Simulation summary

gas-phase dissociative ionization e⁻ + Sn(iPr)(NMe2)3 → Sn(iPr)(NMe2)2 + NMe2⁺ + 2 e⁻
functional: r²SCAN-D4//ωB97X-D3(BJ)
remark: not checked against measurements; a ground state's spin is unsure; the ion is taken intact, though it has a lower isomer
thermochemical threshold at 0 K: 10.67 eV

the aqueous cleavage of the Zn-O bond of Zn(OH)(H2O)2-OIn(OH)2(H2O) (a cluster model of an oxide of In, Ga, Zn or Sn, such as IGZO or ITO) by H3PO4, 3 further explicit waters, etchant at 1 mol/L, a path on which the metal first binds the new group
functional: ωB97M-V/SMD//B3LYP-D4
remark: this method missed its lab check; the change with temperature is unreliable; the metal has fewer neighbors than in many solids, so may react far more easily than its film; the metal may hold too few waters; ωB97M-V's barriers on metals are below measured ones; forms with a further bridge, which can be much lower, were left out
Gibbs free energy barrier at 80 °C (largest rise from the reactants or any preceding minimum): 33.8 kJ/mol
log10 of the per-bond transition state theory rate in s⁻¹ at 80 °C in 1 M etchant: 7.9
Gibbs free energy barrier at 160 °C (largest rise from the reactants or any preceding minimum): 34.8 kJ/mol
log10 of the per-bond transition state theory rate in s⁻¹ at 160 °C in 1 M etchant: 8.8

amorphous InGaO_x (In/Ga = 1/5), Ga atom (bonded to 4 O; 3.07 Å from the defect) at interstitial H (charge -1; as a hydroxyl; nearest metals Ga at 2.6 Å, Ga at 2.6 Å, In at 2.8 Å, Ga at 3.1 Å and Ga at 3.1 Å)
functional: HSE06 on r²SCAN geometries
remark: such values missed their lab check; a learned potential made the glass; metals trap two of the electrons, and in HSE06 such forms are almost never as stable as charge +1
⁷¹Ga quadrupole coupling C_Q (eQV_zz/h): -5.9 MHz

perovskite cell of 8 SrTiO3 units with co-substitution of 2 Sr by La and 2 Ti by Ga, one quasi-random cell, stress-free, space group Amm2
functional: DD-PBE0 on r²SCAN+rVV10 geometries
remark: not checked against measurements; its symmetry isn't settled
computed band gap Eg: 3.6 eV

monoclinic (P21/c) Hf0.5Zr0.5O2 with Ti on 3.12% of the cation sites, stress-free, one quasi-random Zr16Hf15TiO64 cell
functional: r²SCAN+rVV10
average Bader charge of Ti: 2.35 e
average Bader charge of Hf: 2.72 e
average Bader charge of Zr: 2.68 e
average Bader charge of O: -1.35 e

amorphous InGaZnO4 with a surface OH density of 6.9 nm⁻², O atom (in Cl3HOTa; bonded to H and Ta) of the adsorbed product of the step O-TaCl4* + H2O → O-TaCl3(OH)* + HCl (earlier: TaCl5 binds at O-H and loses Cl as HCl), adsorbate coverage of 0.86 per nm²
functional: PBEsol ΔSCF on r²SCAN+rVV10 geometries
remark: not checked against measurements; one small patch, and a learned potential made the glass; the surface is metastable, as it has a lower form; the product may have lower forms
ΔEB(O 1s) relative to O bound to 2 H in H2O(g): -2.98 eV

OH-terminated amorphous Al2O3 (7.2 OH nm⁻²), trimethylaluminium adsorbed on a full inhibitor layer of bis(dimethylamino)dimethylsilane (bound by SiMe2(NMe2)2 + H* → SiC4H12N* + C2H7N; 1.8 per nm²), slab cell with a surface area of 1.11 nm²
functional: r²SCAN+rVV10
remark: not checked against measurements; one patch of a glass that a learned potential made; the slab has a lower form
energy change on adsorption of the intact molecule (negative if bound): -1.70 eV

gaseous InH2(NEt2)
functional: PBE0-D3(BJ)
shortest In-H bond length (center to ligand): 1.709 Å
longest indium-hydrogen distance from centre to ligand: 1.719 Å
In-N bond length (central atom to ligand): 2.026 Å
intrinsic atomic orbital charge on the central In: 0.63 e
Q_Bader of the central In: 1.22 e

3C-SiC (space group F-43m), Sr-on-C substitution, q = +4, defect density 1×10²⁰ cm⁻³, without phonon-carrier scattering
functional: HSE06 (partly with r²SCAN force constants) + T-matrix and Boltzmann transport
remark: the same calculation in r2SCAN missed its lab check on dopants that give free carriers; from a small supercell, whose images affect the defect strongly; rough, as an atom is too loosely held to be harmonic
LTC at room temperature with the defect modelled solely by its mass difference ΔM: 225 W/mK

O vacancy with added N near the amorphous HfO2/amorphous In3GaZn2O8 interface, within non-crystalline In3GaZn2O8, 2.9 Å from interface no. 1
functional: TASK
remark: one site in one model; one charge is only metastable; the glass itself may hold the carrier; includes a wider rearrangement of the stack; its depth differs with its charge; the same calculation in HSE06 missed its lab check
defect level (+4/+3) above EV of a-In3GaZn2O8: -0.10 eV

bare C54-TiSi2(001), C atom (bonded to 3 H and Al, and to Ti of the surface) of intact adsorbed AlMe2Cl, coverage 0.64 per nm²
functional: r²SCAN on r²SCAN+rVV10 geometries
remark: the thin slab distorts; the surface is metastable, as it has a lower form; at best metastable, as a reacted form is lower
Bader effective charge of carbon in the ground state: -0.76 e
net Bader charge of the core-ionized carbon atom, core-hole charge included: -1.41 e
increase in the adsorbate's Bader electron population with the core hole (an overestimate of the charge transfer): 0.43

undercoordinated C site (three Si neighbors, one dangling bond) to which H has been added near the boundary between SiO2 and the polar planes of 4H-SiC (model 2), in the 4H-SiC, 0.9 Å away from interface 2 with SiO2, C face (000-1)
functional: HSE
remark: one site in one model; a lower structure may be missing; this method missed its lab check
passivation reaction energy Er w.r.t. H2 molecules, with the Fermi energy at the centre of the 4H-SiC band gap (negative values exothermic): -2.16 eV